Calculated properties

triclinic VTe4I (No. 2) by r2SCAN+rVV10 -> atomic volume 31.4 Å^3/atom
monoclinic Pt4GeSi3 (No. 6) by DFT-r2SCAN -> atomic volume 15.4 Å^3/atom
triclinic C16H10CuN12 (No. 2) by r2SCAN+rVV10 -> atomic volume 10.4 Å^3/atom
rhombohedral KAg2PuCl6 (potassium silver plutonium chloride) (No. 148) by r2SCAN+rVV10 -> atomic volume 28.2 Å^3/atom